We ran HSE06 ΔSCF on r2SCAN geometries on a random atom in a-InGaZnO4 (low density, 5.53 g/cc) (non-defective) (remark: not checked against measurements; a learned potential made the glass) and found that its core-level O 1s binding-energy shift (relative to its element's mean in the defect-free film, mean over the 10 sites where it's bonded to 1 In, 1 Ga and 1 Zn) is -0.14 eV, its core-level O 1s binding-energy shift (relative to its element's mean in the defect-free film, mean over the 4 sites where it's bonded to 1 In, 1 Ga and 2 Zn) is 0.29 eV, its core-level Zn 2p binding-energy shift (relative to its element's mean in the defect-free film, mean over 16 sites) is 0.00 eV, its core-level Zn 2p binding-energy shift (relative to its element's mean in the defect-free film, lowest of 16 sites) is -0.39 eV, its core-level Zn 2p binding-energy shift (relative to its element's mean in the defect-free film, highest of 16 sites) is 0.35 eV and its scatter (1σ) of the core-level Zn 2p binding-energy shift (over 16 sites) is 0.21 eV.